Calculated properties

Within r2SCAN+SOC, the Ru-Al compound RuAl2 (space group Fddd, #70) is found to have an E_form of -0.8 eV per atom.
Within DFT-PBEsol, the zirconium ruthenium silicide Zr2RuSi2 (space group Immm, #71) is found to have an E_form of -1.0 eV per atom.